Computed values

We ran r2SCAN on r2SCAN+rVV10 geometries on an m-HfO$_2$ ($\bar{1}$11) slab in vacuum (P21/c, 6 cation layers) (with 2 H2O taken up on each face, doped with 2 Y for Hf and 1 O vacancy per 44 Å² cell, dopants in the second cation layer) (remark: not checked against measurements; sensitive to the arrangement of H) and found that its ΔE$_{vac}$(doped) − ΔE$_{vac}$(undoped) with ΔE$_{vac}$ taken as dopant-side face minus far face is -0.09 eV.
We ran r2SCAN+rVV10 on a slab model of the orthorhombic Pca21 ZrO$_2$ (111) surface (free-standing, 6 cation layers) (polar axis c, with 1 × (OH⁻ added on the positive face and H⁺ added on the negative face), doped with 2 La for Zr and 1 O vacancy per 46 Å² cell, dopants in the outermost cation layer at the polarization's positive face) (remark: not checked against measurements; sensitive to the arrangement of H) and found that its dopant-induced shift in the vacuum-level step ΔE$_{vac}$ (P+ surface minus P− surface) is -1.21 eV.
We ran r2SCAN on r2SCAN+rVV10 geometries on a slab model of the orthorhombic Pca21 Hf$_{0.5}$Zr$_{0.5}$O$_2$ (001) surface (free-standing, 6 cation layers) (polar axis c, Hf and Zr in alternate planes, 1×2 cell, with 2 × (OH⁻ added on the positive face and H⁺ added on the negative face), doped with 1 Ca for Hf and 1 O vacancy per 53 Å² cell, dopants in the middle layers) (remark: not checked against measurements; includes a rearrangement of a face; sensitive to the arrangement of H; its sign can depend on which middle layer the dopants took) and found that its dopant-induced shift in the vacuum-level step ΔE$_{vac}$ (P+ surface minus P− surface) is -0.40 eV.
We ran r2SCAN+rVV10 on a slab model of the orthorhombic Pca21 HfO$_2$ (111) surface (free-standing, 6 cation layers) (polar axis c, with 1 × (OH⁻ added on the positive face and H⁺ added on the negative face), doped with 1 Ti for Hf per 45 Å² cell, dopants in the middle layers) (remark: not checked against measurements; sensitive to the arrangement of H; its sign can depend on which middle layer the dopants took) and found that its dopant-induced shift in the vacuum-level step ΔE$_{vac}$ (P+ surface minus P− surface) is -0.06 eV.
We ran r2SCAN on r2SCAN+rVV10 geometries on a free-standing (0001) film of 7 cation layers cut from wurtzite (P63mc) ZnO (2×2 cell, with 2 × (OH⁻ added on the positive face and H⁺ added on the negative face), doped with 1 Ga for Zn and 1 N for O per 36 Å² cell, dopants in the outermost cation layer at the polarization's negative face) (remark: not checked against measurements; sensitive to the arrangement of H) and found that its dopant-induced shift in the vacuum-level step ΔE$_{vac}$ (P+ surface minus P− surface) is 0.01 eV.
We ran r2SCAN+rVV10 on a slab model of the orthorhombic Pca21 Hf$_{0.5}$Zr$_{0.5}$O$_2$ (100) surface (free-standing, 6 cation layers) (polar axis c, Hf and Zr in alternate planes, 1×2 cell, bare, doped with 1 La for Hf and 1 F for O per 51 Å² cell, dopants in the middle layers) (remark: not checked against measurements; its sign can depend on which middle layer the dopants took) and found that its change with doping in E$_{vac}$(high) − E$_{vac}$(low), with high and low denoting the faces as ranked before doping is -0.35 eV.
We ran r2SCAN on r2SCAN+rVV10 geometries on a slab model of the orthorhombic Pca21 HfO$_2$ (001) surface (free-standing, 6 cation layers) (polar axis c, 1×2 cell, with 2 × (OH⁻ added on the positive face and H⁺ added on the negative face), doped with 1 Ta for Hf and 1 N for O per 52 Å² cell, dopants in the outermost cation layer at the polarization's negative face) (remark: not checked against measurements; sensitive to the arrangement of H) and found that its dopant-induced shift in the vacuum-level step ΔE$_{vac}$ (P+ surface minus P− surface) is -1.16 eV.
When a slab model of the orthorhombic Pca21 ZrO$_2$ (001) surface (free-standing, 6 cation layers) (polar axis c, 1×2 cell, with 2 × (OH⁻ added on the positive face and H⁺ added on the negative face), doped with 2 Ga for Zr and 1 O vacancy per 53 Å² cell, dopants in the middle layers) is calculated with r2SCAN on r2SCAN+rVV10 geometries (remark: not checked against measurements; the doped film is only metastable; includes a rearrangement of a face; sensitive to the arrangement of H; its sign can depend on which middle layer the dopants took), the dopant-induced shift in the vacuum-level step ΔE$_{vac}$ (P+ surface minus P− surface) is -0.84 eV.